Calculated properties

crystal; space group; system; functional; remark; result; observed
SiO2; Fddd; +0.5% biaxial strain in the (001) plane; PBEsol; -; "m_h* (harmonic average over directions) 2.329 m_0; energy difference ΔE with respect to the unstrained lattice 0.209 meV atom⁻¹; mean in-plane stress σ_∥ (positive = tensile) 0.656 GPa"; -
wurtzite GaP; P63mc; +0.75% biaxial strain in the (0001) plane; r²SCAN; -; "m_h* (harmonic average over directions) 0.281 m_0; energy difference ΔE with respect to the unstrained lattice 1.492 meV atom⁻¹; mean in-plane stress σ_∥ (positive = tensile) 1.553 GPa"; unstrained GaP (cubic, F-43m): hole mass 0.6 m_e
hexagonal BaSrMn2O6; P-6m2; +1.2% [1-100] uniaxial strain; r²SCAN; "not the ground state; doubtful"; m_h* (harmonic average over directions) 3.135 m_0; -
cubic Li2TaNbO6; Fm-3m; at p = 2.5 GPa; PBEsol; doubtful; m_h* (harmonic average over directions) 1.610 m_0; -
HfSSe; -; nanosheet; MS2; -; m_h* (harmonic average over directions) 0.216 m_0; -
trigonal SnO2; P3_121; ε_biax = +0.5% in the (10-10) plane; PBE; doubtful; m_h* (harmonic average over directions) 4.409 m_0; -
ilmenite NaSbO3; -; ε_biax = +1% in the (0001) plane; PBEsol; doubtful; m_h* (harmonic average over directions) 4.501 m_0; -
tetragonal La2ScInO6; P4/mmm; -; PBE; doubtful; m_h* (harmonic average over directions) 1.228 m_0; -